Computed values

At the r2SCAN+rVV10 level, KCo2Se2Br2 (space group Immm) shows a maximum local moment m_max of 1.05 μ_B, a magnetization of 0.00 T, a magnitude of the spin polarisation of the Fermi-level density of states of 0.0 % and an energy gain of the FM state over the most stable alternative spin configuration of -23 meV per magnetic atom.
According to r2SCAN, LuNiCd4 (space group Cmcm) has a mean atomic volume of 20 A^3/atom.
At the rev-vdW-DF2 level, CsCl-type ammonium fluoride shows a calculated minimum direct energy gap of 6.56 eV.
According to r2SCAN, ZnBeSi2O6 (space group C2) has a mean atomic volume of 12 A^3/atom.
According to r2SCAN, Ti2CH (space group R-3m) has a mean atomic volume of 10 A^3/atom.
According to derived from perturbation theory for the dielectric response (r2SCAN), MgSnS2 (space group I4_1/amd) has a refractive index for light polarised along the slowest principal axis of 4.51 and a mean Born dynamical charge on Sn of 5.19 e.
According to r2SCAN, AgP6I (space group P-1) has a conduction-band effective mass of 0.39 mₑ.
At the r2SCAN level, BaCu2GeS4 (space group I-42m) (remark: without LO-TO splitting) shows an ω_max(Γ) of 396 1/cm.